Calculated properties

Compound; Symmetry; Functional; Remark; top zone-centre optical mode [cm⁻¹]
Mg2Er; Fd-3m; SevenNet-l3i5 (machine-learned potential); without LO-TO splitting; 341
Ru2CuAl3; Cmmm; HSE; without LO-TO splitting; 392